First-principles data

The (100) surface of Ag$_3$Al (space group I4/mmm, no. 139) (6.0 Å slab) was studied in EAM (force field), where its surface energy equals 0.99 J/m2. Experiment gives Mg (P63/mmc) a mean surface energy of 0.79 J/m². Within PET-OMAD-S (machine-learned potential), the (001) surface of face-centered cubic magnesium metal (11.3 Å slab) is found to have a surface energy of 0.73 J/m2.